crystal & system & functional & remark & passivation reaction energy (negative if exothermic) exchanging atoms with α-rhombohedral B and Si (Fermi level at mid-gap of Si0.75Ge0.25) [eV] \\
\hline
Si dangling bond (backed by three O) with B in place of the Si near the interface of SiO2 on Si0.75Ge0.25(110) strained to Si & 4.3 Å into the a-SiO2 from interface 2 & HSE06 hybrid DFT & one site in one model; not checked against measurements & -1.68 \\